DFT results

crystal	symmetry	system	theory	remark	quadrupole coupling constant CQ(²⁷Al) [MHz]	Voronoi spin population of the atom [electrons]
w-aluminum nitride	-	germanium–sulfur complex (GeAl–SN), charge +1, spin 1/2, about Cs symmetry, nucleus: Al with 4 N at 1.87 to 1.90 Å, 3.21 Å from the atom with the most spin, mean of 2 alike	r²SCAN on HSE06 geometries	this charge is never the stable one	-1.74	0.009
alpha-Al2O3	R-3c	interstitial Ni, charge +1, spin 1/2, about Ci symmetry, nucleus: Al with 6 O at 1.84 to 2.01 Å and 1 Ni at 2.18 Å, 2.18 Å from the atom with the most spin, mean of 2 alike	r²SCAN on HSE06 geometries	-	-5.05	-0.007